Ti2N (P42/mnm), dissolved Si, rich limits set by the pure elements or spontaneous vacancies, ignoring other compounds; RPBE on r²SCAN geometries (remark: not checked against measurements; a lower, disordered structure isn't counted; this route is in doubt); equilibrium activation energy of diffusion as an interstitial, from its most stable site (Ti-rich) 2.08 eV; equilibrium activation energy of diffusion as an interstitial, from its most stable site (N-rich) 1.91 eV